First-principles data

DFT (r2SCAN) gives Ca3Y5 (P4/mmm) a states at the Fermi level per eV per atom of its element (Ca 3d) of 0.36 and a states at the Fermi level per eV per atom of its element (Y 4d) of 0.51.

DFT (r2SCAN) predicts that Ga3 Ni1 Rh2 Ti3 (P-62m) has a states at the Fermi level per eV per atom of its element (Ti 3d) of 0.33, a states at the Fermi level per eV per atom of its element (Ni 3d) of 0.25, a states at the Fermi level per eV per atom of its element (Rh 4d) of 0.080, a states at the Fermi level per eV per atom of its element (Ga 4s) of 0.007 and a states at the Fermi level per eV per atom of its element (Ga 4p) of 0.12.

DFT (r2SCAN) gives Ag3 Zn1 (P63/mmc) a states at the Fermi level per eV per atom of its element (Ag 4d) of 0.036 and a states at the Fermi level per eV per atom of its element (Zn 3d) of 0.004.

DFT (r2SCAN) gives Ni9 Sn1 Ti2 (P4/mmm) a states at the Fermi level per eV per atom of its element (Ti 3d) of 0.10, a states at the Fermi level per eV per atom of its element (Ni 3d) of 0.13, a states at the Fermi level per eV per atom of its element (Sn 5s) of 0.017 and a states at the Fermi level per eV per atom of its element (Sn 5p) of 0.22.

DFT (r2SCAN) gives Ca4 In2 O1 (I41/amd) a states at the Fermi level per eV per atom of its element (Ca 3d) of 0.13, a states at the Fermi level per eV per atom of its element (In 5s) of 0.029, a states at the Fermi level per eV per atom of its element (In 5p) of 0.13 and a states at the Fermi level per eV per atom of its element (O 2p) of 0.010.

DFT (r2SCAN) gives As4 Cr1 La2 Pt3 (P-4m2) a states at the Fermi level per eV per atom of its element (La 5d) of 0.31, a states at the Fermi level per eV per atom of its element (La 4f) of 0.077, a states at the Fermi level per eV per atom of its element (Cr 3d) of 0.49, a states at the Fermi level per eV per atom of its element (Pt 5d) of 0.23, a states at the Fermi level per eV per atom of its element (As 4s) of 0.037 and a states at the Fermi level per eV per atom of its element (As 4p) of 0.22.

DFT (r2SCAN) predicts that Co5 Mn1 Pt6 (P2/m) has a states at the Fermi level per eV per atom of its element (Mn 3d) of 0.23, a states at the Fermi level per eV per atom of its element (Co 3d) of 0.84 and a states at the Fermi level per eV per atom of its element (Pt 5d) of 0.30.

DFT (r2SCAN) gives Ga1 V8 (I4/mmm) a states at the Fermi level per eV per atom of its element (V 3d) of 0.96, a states at the Fermi level per eV per atom of its element (Ga 4s) of 0.017 and a states at the Fermi level per eV per atom of its element (Ga 4p) of 0.25.

DFT (r2SCAN) gives Hf2 Pt9 Ta1 (P4/mmm) a states at the Fermi level per eV per atom of its element (Hf 5d) of 0.40, a states at the Fermi level per eV per atom of its element (Ta 5d) of 2.30 and a states at the Fermi level per eV per atom of its element (Pt 5d) of 0.22.

DFT (r2SCAN) predicts that Ce1 Ga1 Pt1 (Pnma) has a states at the Fermi level per eV per atom of its element (Ce 5d) of 0.51, a states at the Fermi level per eV per atom of its element (Ce 4f) of 1.68, a states at the Fermi level per eV per atom of its element (Pt 5d) of 0.14, a states at the Fermi level per eV per atom of its element (Ga 4s) of 0.035 and a states at the Fermi level per eV per atom of its element (Ga 4p) of 0.43.

DFT (r2SCAN) predicts that TiRh2Cd (P4/mmm) has a states at the Fermi level per eV per atom of its element (Ti 3d) of 0.22, a states at the Fermi level per eV per atom of its element (Rh 4d) of 0.18 and a states at the Fermi level per eV per atom of its element (Cd 4d) of 0.002.

DFT (r2SCAN) predicts that Mg6Cu16Si7-type Ta6Ni16Ge7 has a states at the Fermi level per eV per atom of its element (Ta 5d) of 0.85, a states at the Fermi level per eV per atom of its element (Ni 3d) of 0.64, a states at the Fermi level per eV per atom of its element (Ge 4s) of 0.024 and a states at the Fermi level per eV per atom of its element (Ge 4p) of 0.22.

DFT (r2SCAN) predicts that Fe1 Ru1 V4 (P4/mmm) has a states at the Fermi level per eV per atom of its element (V 3d) of 0.82, a states at the Fermi level per eV per atom of its element (Fe 3d) of 0.27 and a states at the Fermi level per eV per atom of its element (Ru 4d) of 0.30.

DFT (r2SCAN) predicts that Mg3IrPd2Ga3 (P-62m) has a states at the Fermi level per eV per atom of its element (Ir 5d) of 0.53, a states at the Fermi level per eV per atom of its element (Pd 4d) of 0.12, a states at the Fermi level per eV per atom of its element (Ga 4s) of 0.065 and a states at the Fermi level per eV per atom of its element (Ga 4p) of 0.38.

DFT (r2SCAN) predicts that Ga1 La4 Mg3 (P4/mmm) has a states at the Fermi level per eV per atom of its element (La 5d) of 1.37, a states at the Fermi level per eV per atom of its element (La 4f) of 0.13, a states at the Fermi level per eV per atom of its element (Ga 4s) of 0.046 and a states at the Fermi level per eV per atom of its element (Ga 4p) of 0.49.

DFT (r2SCAN) gives As1 Fe1 Ni6 (P4/mmm) a states at the Fermi level per eV per atom of its element (Fe 3d) of 0.18, a states at the Fermi level per eV per atom of its element (Ni 3d) of 0.86, a states at the Fermi level per eV per atom of its element (As 4s) of 0.030 and a states at the Fermi level per eV per atom of its element (As 4p) of 0.38.

DFT (r2SCAN) gives Ag1 In1 Ti4 (Cmmm) a states at the Fermi level per eV per atom of its element (Ti 3d) of 0.70, a states at the Fermi level per eV per atom of its element (Ag 4d) of 0.051, a states at the Fermi level per eV per atom of its element (In 5s) of 0.015 and a states at the Fermi level per eV per atom of its element (In 5p) of 0.35.

DFT (r2SCAN) predicts that Co9 La1 Si4 (I4/mcm) has a states at the Fermi level per eV per atom of its element (La 5d) of 0.36, a states at the Fermi level per eV per atom of its element (La 4f) of 0.034, a states at the Fermi level per eV per atom of its element (Co 3d) of 0.40 and a states at the Fermi level per eV per atom of its element (Si 3p) of 0.23.

DFT (r2SCAN) gives O4 Pd1 Sb1 (Pnc2) a states at the Fermi level per eV per atom of its element (Pd 4d) of 0.66, a states at the Fermi level per eV per atom of its element (Sb 5s) of 0.012, a states at the Fermi level per eV per atom of its element (Sb 5p) of 0.029 and a states at the Fermi level per eV per atom of its element (O 2p) of 0.15.

DFT (r2SCAN) predicts that TiGaAl4 (Cmc21) has a states at the Fermi level per eV per atom of its element (Ti 3d) of 1.38, a states at the Fermi level per eV per atom of its element (Ga 4s) of 0.039, a states at the Fermi level per eV per atom of its element (Ga 4p) of 0.22 and a states at the Fermi level per eV per atom of its element (Al 3p) of 0.20.

DFT (r2SCAN) gives As1 Sc4 Te3 (I4/mmm) a states at the Fermi level per eV per atom of its element (Sc 3d) of 0.85, a states at the Fermi level per eV per atom of its element (As 4s) of 0.002, a states at the Fermi level per eV per atom of its element (As 4p) of 0.047, a states at the Fermi level per eV per atom of its element (Te 5s) of 0.005 and a states at the Fermi level per eV per atom of its element (Te 5p) of 0.050.

r2SCAN+rVV10 gives Au1 Ba1 I6 (P-1) a states at the Fermi level per eV per atom of its element (Ba 5d) of 0.021, a states at the Fermi level per eV per atom of its element (Au 5d) of 0.13 and a states at the Fermi level per eV per atom of its element (I 5p) of 0.15.

DFT (r2SCAN) predicts that C3 Hf6 N2 O1 (C2/m) has a states at the Fermi level per eV per atom of its element (Hf 5d) of 0.34, a states at the Fermi level per eV per atom of its element (C 2p) of 0.073, a states at the Fermi level per eV per atom of its element (O 2p) of 0.077 and a states at the Fermi level per eV per atom of its element (N 2p) of 0.095.

DFT (r2SCAN) predicts that Au2 Ir1 Zn3 (Cmmm) has a states at the Fermi level per eV per atom of its element (Ir 5d) of 0.36, a states at the Fermi level per eV per atom of its element (Au 5d) of 0.059 and a states at the Fermi level per eV per atom of its element (Zn 3d) of 0.009.